Simulation summary

Crystal & System & Functional & Remark & Initial-state Zn 1s core-level binding energy shift relative to the Zn average in the defect-free film [eV] & Defect-induced initial-state shift in the Zn 1s binding energy of the same atom [eV] \\
\hline
am-InGaZnO$_4$ & Zn atom (bonded to 3 O; to 4 O without the defect; 1.62 Å from the defect) at an O vacancy (charge 0; the missing O was bonded to 1 In, 1 Ga and 1 Zn; nearest metals Zn at 1.6 Å, Ga at 1.9 Å, In at 1.9 Å, Ga at 2.6 Å and Ga at 3.0 Å) & r2SCAN & not checked against measurements; a learned potential made the glass; with the core hole its sign may differ & 0.57 & 0.82 \\